Simulation summary

formula, space group, case, theory, remark, result
isolated neutral Na–Sr atom pair, -, lowest-energy spin-unrestricted solution found, scalar-relativistic r²SCAN, -, ⟨S²⟩ at 1.8 Å 0.90; ⟨S²⟩ at 2 Å 0.92; ⟨S²⟩ at 2.2 Å 0.93; ⟨S²⟩ at 2.4 Å 0.94; ⟨S²⟩ at 2.6 Å 0.78; ⟨S²⟩ at 2.8 Å 0.78
antipolar orthorhombic (Pbca) Hf0.5Zr0.5O2 with Al on 3.12% of the cation sites and F on 1.56% of the anion sites, -, "stress-free, one quasi-random Zr16Hf15AlO63F cell", PBEsol, not checked against measurements, ΔE relative to the polar Pca2_1 phase -4.3 meV per formula unit
4H-SiC, -, "B–vacancy defect pair (B_C–V_C), lowest-energy configuration for each charge state", DD-r²SCAN, not checked against measurements, "(+1/0) CTL above the VBM 2.07 eV; d(E_T − E_V)/dp, +1/0 level -5 meV/GPa; pressure coefficient of the depth of the (+1/0) charge transition level below the conduction band edge 8 meV/GPa"
"Si(111), with one H on each top Si atom", -, "etch step (*Si)SiH(OH)2 + HCl(g) → *SiH + SiHCl(OH)2(g) (HCl breaking the last Si-Si back bond), 1.15 nm² cell", HSE06-D3(BJ)//r²SCAN+rVV10 with a CCSD(T) cluster correction, r2SCAN+rVV10 missed its lab check on barriers, barrier height ΔE‡ above the adsorbed pre-reaction complex 1.54 eV; relative TS energy (separated reactants = 0) 1.27 eV; reverse activation energy relative to the adsorbed products 2.35 eV
diamond-cubic Ge, -, substitutional Pd impurity (Pd_Ge), r²SCAN with HSE06 band edges, a further charge may be stable; a charge may not be stable; this method missed its lab check, minimum stable charge state -2 e
pristine MgO(100), -, surface O atom (bonded to 5 Mg; level with the surface's top heavy atom; one of 16 alike), r²SCAN ΔSCF on r²SCAN+rVV10 geometries, -, O 1s core-electron binding energy (CEBE) relative to vacuum after calibration to a single measured line 533.71 eV; oxygen 1s core-electron binding energy shift (ΔCEBE) from the same level in the substrate -0.16 eV; initial-state part of BE(O 1s) − BE(substrate O 1s) -0.13 eV; ΔBE_final(O 1s) vs. substrate peak -0.03 eV
elementary step Ru(CH₃)Cl(CO)₃* + * → RuCl(CO)₃* + CH₃* on Ru(0001), -, -, harmonic transition-state theory on r²SCAN+rVV10//rev-vdW-DF2, "the same calculation in rev-vdW-DF2 missed its lab check on barriers; no saddle, as the path falls straight to the products", "lg(k_fwd/s⁻¹) at 200 °C 10.7; lg(k_fwd/s⁻¹) at 300 °C 11.0; lg(k_fwd/s⁻¹) at 400 °C 11.2; common logarithm of the rate constant of the back reaction in s⁻¹ per site, at 300 °C and unit coverages 2.9"
adlayer of vtms on Cu(111), -, "1.41 nm² cell, vtms: vinyltrimethylsilane, SiC5H12", rev-vdW-DF2, not checked against measurements, "average E_ads at 0.7 adsorbates/nm², negative for exothermic adsorption -0.63 eV; average E_ads at 1.4 adsorbates/nm², negative for exothermic adsorption -0.64 eV; average E_ads at 2.1 adsorbates/nm², negative for exothermic adsorption -0.65 eV"
Ni₂Al₃, "P3̄m1, #164", "interstitial O (Oᵢ), in equilibrium with O₂ at 1 bar, compound phases excluded", r²SCAN+rVV10 on rescaled r²SCAN geometries, "not checked against measurements; beyond the dilute limit, so only a formal value", base-10 logarithm of the solid solubility of oxygen at 100 °C in atoms per matrix atom 32.2; base-10 logarithm of the solid solubility of oxygen at 400 °C in atoms per matrix atom 16.0; base-10 logarithm of the solid solubility of oxygen at 800 °C in atoms per matrix atom 8.6
amorphous ternary oxide containing gallium and zinc in a mole ratio of 1 to 2, -, "Ga atom (bonded to 4 O at 1.83 to 1.88 Å) (the 3rd highest in coupling of 3 such), undefected host, quenched structure no. 2", r2SCAN, such values missed their lab check; a learned potential made the glass, ⁷¹Ga C_Q -10.7 MHz; EFG asymmetry parameter η 0.33
La substituting for Ta in amorphous Ta₂N, -, average over sites, PBEsol on r²SCAN geometries, not checked against measurements; a learned potential made the glass, "formation energy of the substitutional atom, bulk La and Ta references 1.55 eV"
MoOF₃/Mo(111) adsorption system, -, -, detailed balance with unit sticking on r²SCAN+rVV10//rev-vdW-DF2, "the same calculation in rev-vdW-DF2 missed its lab check on binding energies; some starts fell apart, so it may be short-lived", log10(k_des/s⁻¹) at 200 °C -46.3; log10(k_des/s⁻¹) at 300 °C -34.9; log10(k_des/s⁻¹) at 400 °C -26.9
formation of the (CF₃)₂CCH⁺ fragment ion via e⁻ + (CF₃)₂C=CH₂ → (CF₃)₂CCH⁺ + H + 2e⁻ in the gas phase, -, parent molecule: hexafluoroisobutene, CCSD(T)//ωB97X-D3(BJ), -, 0 K thermochemical limit for the reaction 14.61 eV
H at the coincidence interface between Rh(111) and bcc Ta(110), -, "1 solute per 0.75 nm², 6:5 surface unit cell match, twist angle 19.5°, Ta strain -0.4% and -2.4%", r2SCAN, "this method missed its lab check; an idealized interface, with no sites tried inside the Ta; the host has moments that may be an artifact; the conductor would break within itself first", "change in ideal work of separation per segregant atom, Rice-Wang thermodynamic model, segregant on the Rh fracture surface (negative if embrittling) -0.71 eV; work of separation with solute minus that without, per area (solute on the Rh side of the fracture) -0.15 J m-2"
gas-phase ion-pair formation e⁻ + InEt2(hmds) → InEt2⁺ + hmds⁻ + e⁻, -, hmds: bis(trimethylsilyl)amido, r²SCAN-D4//ωB97X-D3(BJ), not checked against measurements, 0 K thermochemical limit for the reaction 6.65 eV
gaseous Ga(nacnac), -, "nacnac: N,N'-dimethyl-2,4-pentanediiminato", ωB97M-V//PBE0-D3(BJ), -, multiplicity of the most stable spin state 1